DFT results

At the HSE level, the (110) face of Fe$_{8}$Zn [I4/mmm] (11.9 Å film) shows a work function Φ of 4.6 eV.
At the HSE level, a (110) film of OsAl (about 11 Å thick, with Ru for the outermost Os) shows a work function Φ of 4.9 eV.
At the GGA-PBEsol level, the (100) face of Ag$_{4}$Zn$_{3}$ [I4/mmm] (6.1 Å film) (remark: doubtful: the cells may differ in a second way, such as a distortion that only some of them made, so their differences needn't come from the stated change) shows a work function Φ of 4.3 eV.
At the HISS level, the (110) face of FeMn$_{2}$Sn [F-43m] (8.4 Å film) shows a work function Φ of 4.2 eV.
According to GGA-PBEsol, the (110) surface of HfAu2Zn [Fm-3m] (6.9 Å film) has a work function Φ of 4.3 eV.
At the HSE06+D3(BJ) level, a two-dimensional crystal of AgSb$_{2}$Te$_{4}$ [R-3m] (2 layers) shows a work function Φ of 5.0 eV.
At the r²SCAN+SOC level, the (110) face of ordered Hf$_{0.5}$Zr$_{0.375}$Ti$_{0.125}$ [Pmn2$_{1}$] (10.6 Å film) shows a work function Φ of 3.6 eV.
At the r²SCAN level, the (10-10) face of Ge$_{2}$Ni$_{3}$SiTi$_{3}$ [P-62m] (10.7 Å film) shows a work function Φ of 3.7 eV.
According to r²SCAN+SOC, the (110) face of ordered ScSe$_{0.8}$S$_{0.2}$ [I4/m] (12.0 Å film) has a work function Φ of 3.0 eV.
According to r²SCAN+rVV10, the (100) face of BaCoMnP$_{2}$ [I-4m2] (5.7 Å film) (remark: doubtful) has a work function Φ of 3.5 eV.
According to HSE, the (100) face of Ca$_{2}$MgPt$_{2}$ [Immm] (6.4 Å film) has a work function Φ of 3.5 eV.
At the r²SCAN+SOC level, the (100) face of CSi$_{6}$Sn$_{3}$ [Imm2] (7.8 Å film) shows a work function Φ of 4.5 eV.